Computed values

crystal	case	functional	remark	pKa at 25 °C
ionic dissociation of C₃H₇NO₂ in liquid H2O yielding C₃H₆NO₂⁻ + H⁺	ligand, in any protonation state: β-alaninate	ωB97M-V/C-PCM//B3LYP-D4 with no outer waters and a literature proton hydration energy	the same calculation in ωB97M-V/SMD missed its lab check	11.3